Simulation summary

According to Boltzmann equation in r2SCAN+rVV10, AgTa2Te4 (Pm) has a mean width of the phonons, as a share of their frequency, in r2SCAN with dispersion forces at 300 K of 11.6 %. According to DFT-r2SCAN, ScZr3 (P63/mmc) has a density of 5.61 g/cm³, an energy above competing phases of 7 meV/atom, a cohesive energy of 5.28 eV/atom and a states at Fermi level of 0.70 per eV per atom.